Formula; Case; Method; Remark; Harmonic wavenumber of the guest with the sheet held still (highest mode) [cm-1]; Harmonic wavenumber of the guest with the sheet held still (2nd highest mode) [cm-1]; Harmonic wavenumber of the guest with the sheet held still (3rd highest mode) [cm-1]
atomic sulfur (one atom) on free-standing pristine ML 1H-MoS₂; where it lands; r2SCAN+rVV10; -; 455; 113; 110
one Br atom on free-standing graphene with a four-atom hole (one C and its three neighbours) whose 6 rim atoms each carry one H; where it lands; r2SCAN+rVV10; within the noise; 83; 45; 26